Calculated properties

Calculations on Hg4S2SeTe (No. 156) with PBEsol yield a formation energy per atom of -0.14 eV/atom.

With r2SCAN, we obtain for Nb2Pt2GeSi (Pmc21) a D(E) averaged from about 0.4 eV below to about 0.4 eV above EF of 0.529 states/eV per atom.

With r2SCAN, we obtain for Y4BiTe3 (Cmmm) a D(E) averaged from about 0.4 eV below to about 0.4 eV above EF of 0.507 states/eV per atom and an energy relative to the I4/mmm ordering of 1.710 meV atom⁻¹.

Calculations on Cu7Sb (No. 225) with GFN1-xTB (tight binding) (remark: without LO-TO splitting) yield a highest phonon wavenumber at q = 0 (without LO–TO splitting) of 199 cm⁻¹.

With r2SCAN, we obtain for CdMg2O4Zn (No. 12) a formation energy per atom of -2.16 eV/atom.

Calculations on C4H4TlI3N2 (P-1) (at 4 GPa) with HSE06+D3(BJ) (remark: doubtful) yield a direction-averaged hole mass mh (harmonic mean) of 2.322 m_e.

With HSE06, we obtain for HgMg3S5Zn (No. 160) (biaxially strained by +1.5% in the (11-20) plane, cell otherwise fixed) a theoretical E_gap of 2.14 eV.

Calculations on Al6AsN2P3 (No. 156) (2 GPa) with r2SCAN yield a theoretical E_gap of 0.00 eV.

With mBEEF, we obtain for TaSe5 (Cmcm) (-0.5% biaxial strain in the (100) plane) a D(E) averaged from about 0.4 eV below to about 0.4 eV above EF of 0.319 states/eV per atom.

Calculations on AuMo2Se4 (No. 227) with PET-OMat-S (machine-learned potential) (remark: not the ground state) yield an incompressibility of 65 GPa.

With PET-OMAD-S (machine-learned potential), we obtain for AgAl5Cu4 (No. 123) ([110] axis strained uniaxially by +1.2%) an E_strained − E_unstrained of 1.079 meV atom⁻¹ and a uniaxial stress (tension positive) of 1.840 GPa.

With PBEsol, we obtain for U2N2Te (P-3m1) (remark: doubtful) a highest spin moment of any atom of 1.400 μ_B.

Calculations on PtS6Sn2 (No. 12) (-0.5% (001) biaxial strain) with optPBE-vdW yield a cell volume per atom of 22.7 A^3/atom.

With r2SCAN+rVV10, we obtain for chloranil (C6Cl4O2) (-1.5% (001) biaxial strain) (remark: doubtful) an electron effective mass m* of 3.35 m_e.

Calculations on germyl chloride (GeH3Cl) (No. 36) (4 GPa) with HSE06+D3 yield an electron effective mass m* of 0.48 m_e.

With PBEsol, we obtain for Ag7Al (No. 225) a lowest zone-centre optic mode frequency (negative when imaginary) of 52.00 cm⁻¹.